Calculated properties

r2SCAN predicts that Ba2VTaO6 [P4/mmm] has a density of states within about 0.2 eV of the Fermi level of 0.239 states/eV per atom, a spin polarisation near the Fermi level of 87.91 % and a largest spin moment on one atom of 1.429 μB.
HSE06@PBE gives RbLiMgF4 [P4/mmm] (at 8 GPa) a calculated smallest direct gap of 8.171 eV.
PBE gives Ga4Al2P3As3 [Cm] (+3% uniaxial strain along [010]) a volume of 22.6 Å³ per atom.
PET-OMat-S (machine-learned potential) predicts that CuTiO2 [R-3m] (+3% biaxial strain in the (0001) plane) has an energy relative to the unstrained cell of 9.967 meV/atom and a mean in-plane stress, positive in tension of 4.418 GPa.
LDA gives δ′-NbN [P63/mmc] a density of states within about 0.2 eV of the Fermi level of 0.290 states/eV per atom, a mean Fermi velocity of 4.627 10⁵ m/s and an energy relative to the WC type structure of 147.3 meV/atom.
PBEsol predicts that HfCoSi [F-43m] (-1.5% biaxial strain in the (110) plane) has a density of 9.560 g/cm³, a mean distance to the nearest neighbour of 2.439 Å, a shortest distance from Co to its first shell of neighbours of 2.430 Å, a longest distance from Co to its first shell of neighbours of 2.501 Å and a strain normal to the (110) plane of 1.682 %.
vdW-DF2 predicts that VNbCSi [R3m] (on the lattice of TiNbCSi) has a density of states within about 0.2 eV of the Fermi level of 0.925 states/eV per atom and a mean Fermi velocity of 3.388 10⁵ m/s.
HSE06@PBE gives InGa2BN4 [Cm] (at 20 GPa) a calculated smallest direct gap of 2.546 eV.